Task: estimate the rev-vdW-DF2 result for CH3OH on the (111) face of iridium precovered by N,N′-dimethylacetamidinate at 2.5 per nm² (1.61 nm² cell, Me-amd: N,N'-dimethylacetamidinate).
Answer: longest C-H bond length in the adsorbate 1.11 Å, C-O bond length of the adsorbed species 1.42 Å and O-H bond length of the adsorbed species 0.99 Å